Calculated properties

LuCo (R-3m, #166) was studied in SCAN, where its density of states within about 0.2 eV of the Fermi level equals 0.907 states/eV per atom, its mean Fermi velocity equals 3.916 10⁵ m/s, its spin polarisation near the Fermi level equals -37.62 % and its largest spin moment on one atom equals 1.424 μB. Within vdW-DF-cx, Ta2SnS4Se2 (P3m1, #156) is found to have a density of states within about 0.2 eV of the Fermi level of 0.696 states/eV per atom. BaTiSe3 (P63/mmc, #194) was studied in rMS-RPBEl (remark: doubtful), where its density of states within about 0.2 eV of the Fermi level equals 0.288 states/eV per atom. Within GGA-PBEsol, Rh7Ag (Fm-3m, #225) (+2.4% biaxial (001) strain at constant perpendicular cell length) is found to have a density of states within about 0.2 eV of the Fermi level of 1.680 states/eV per atom, an energy relative to the unstrained cell of 27.39 meV/atom and a mean in-plane stress, positive in tension of 12.23 GPa. Within HSE, CaYCo2Ga (Imm2, #44) is found to have a density of states within about 0.2 eV of the Fermi level of 0.481 states/eV per atom. Within WC, TiV5Cr2 (I4/mmm) (on the lattice of TiV5W2) is found to have a density of states within about 0.2 eV of the Fermi level of 1.759 states/eV per atom and a largest spin moment on one atom of 0.000 μB. MnRu2In3 (P4/mmm, #123) (constrained to the MnCo2In3 lattice) was studied in GGA-PBEsol, where its density of states within about 0.2 eV of the Fermi level equals 0.771 states/eV per atom, its spin polarisation near the Fermi level equals -11.08 %, its largest spin moment on one atom equals 2.767 μB, its magnetocrystalline anisotropy (positive for an easy axis) equals 0.000 meV/atom, its magnetocrystalline anisotropy per volume (positive for an easy axis) equals -0.003 MJ/m³ and its orbital moment of the most magnetic element equals 0.030 μB. CoNb2Si2 (C2/m, #12) was studied in optB88-vdW, where its density of states within about 0.2 eV of the Fermi level equals 0.560 states/eV per atom. V3PtB4 (Pmmm) was studied in r2SCAN+rVV10, where its density of states within about 0.2 eV of the Fermi level equals 0.752 states/eV per atom. ErSeI (Pmmn) was studied in rVV10 (remark: not the ground state), where its density of states within about 0.2 eV of the Fermi level equals 1.636 states/eV per atom and its spin polarisation near the Fermi level equals -82.28 %. Within AM05, Co3GeSi (Cmcm, #63) (-2.4% equibiaxial strain in (001)) is found to have a density of states within about 0.2 eV of the Fermi level of 0.597 states/eV per atom, a spin polarisation near the Fermi level of -11.13 % and a largest spin moment on one atom of 0.585 μB. Within HISS, Ta2Mo5Co (Pmmm, #47) is found to have a density of states within about 0.2 eV of the Fermi level of 0.358 states/eV per atom, a spin polarisation near the Fermi level of 2.32 % and a largest spin moment on one atom of 1.889 μB.